First-principles data

magnesium manganese oxide MgMnO3 in R-3, rhombohedral, element: Mn by r²SCAN+U+V (U and V by linear response) -> largest moment of an atom by r2SCAN+U+V 2.80 μB
magnesium vanadium oxide MgVO3 in Cmcm, orthorhombic, element: V by r²SCAN+U+V (U and V by linear response) -> largest moment of an atom by r2SCAN+U+V 0.75 μB